| Formula | Symmetry | System | Method | Remark | Result |
|---|---|---|---|---|---|
| GaNi3Te2 | - | tin incorporated on the gallium sublattice in a sheet, Sn doping level: 11.1% | PBEsol | - | electronic DOS in a window of about ±0.4 eV centered on the Fermi energy 0.612 states/eV per atom |
| wurtzite BeO | P63mc | Ge substituting for Be, 1 in 36 | PBEsol | - | substitutional energy 7.59 eV |
| Cu3NiPt | Imm2, orthorhombic | (110) surface plane, 4.2-Å-thick slab | HSE06 | doubtful: it includes the strain energy of another functional's geometry | surface energy 1.45 J m-2 |
| NbTa3Hf3C7 | P1, triclinic | neutral tantalum-site vacancy (site 3 of 3), 28-atom host supercell | HSE06 | - | electronic DOS in a window of about ±0.4 eV centered on the Fermi energy 0.165 states/eV per atom |